DFT results

bare Ru(0001) surface, reaction Ru(chd)(CO)3 → C9H7O3Ru* + H* (by C-H scission; Ru(chd)(CO)3 = tricarbonyl(1,3-cyclohexadiene)ruthenium) at a full inhibitor layer of bis(dimethylamino)dimethylsilane (bound by SiMe2(NMe2)2 → SiC6H17N2* + ½ H2; 1.9 per nm²), 1.57 nm² cell, gas at 10 Pa by transition-state theory on rev-vdW-DF2//r2SCAN+rVV10 (remark: not checked against measurements; an unconfirmed saddle; no path to this product was searched; the inhibitors move aside, over an unknown barrier; with estimated vibrations) => log10 of the reverse rate constant in s⁻¹ (250 °C) -13.2
SiH$_2$F$_2$(ads) → SiH$_2$F(ads) + F(ads) on NiSi(111) with mixed Ni/Si termination by harmonic transition-state theory on RPBE//rev-vdW-DF2 => log10 of the backward rate constant in s⁻¹ (300 °C, per site at unit coverages) -2.4, log10 of the reaction probability per collision from the gas (300 °C) -11.5
a single Ir adatom at a B step (with a triangular microfacet), with Ag in every second site of its edge, of Ir(111) by PBEsol (remark: the same calculation in r2SCAN+rVV10 missed its lab check on barriers; the adatom is metastable, as it's lower once it enters or rearranges the surface; the added element's arrangement is assumed) => hopping barrier on the upper terrace 0.481 eV, hopping barrier along the step's foot 0.680 eV, barrier for descending the step by a hop, from its upper edge 1.699 eV, Ehrlich-Schwoebel barrier by a hop (descent saddle less terrace saddle) 0.855 eV, barrier for descending the step by exchange, from its upper edge 0.569 eV, Ehrlich-Schwoebel barrier by exchange (descent saddle less terrace saddle) -0.275 eV
Σ7 (321)[-111] symmetric tilt grain boundary in bcc W by PBEsol (remark: not checked against measurements) => work of separation 5.28 J/m²